DFT results

With r²SCAN+rVV10, we obtain for the AlB$_{2}$ (0001)/ZnRh$_{2}$O$_{4}$ (111) interface a shortest distance across of 1.82 Å and an interface dipole of 0.952 eV.
Calculations on Pm-3m FeNi3(110) on P21/c HfO2(10-1) with r²SCAN+rVV10 yield a shortest distance across of 1.80 Å and an interface dipole of 0.175 eV.